Calculated properties

PBEsol+D3 predicts that Al3Bi2GaPSb (Cm) has an average electron effective mass of 0.03 m0.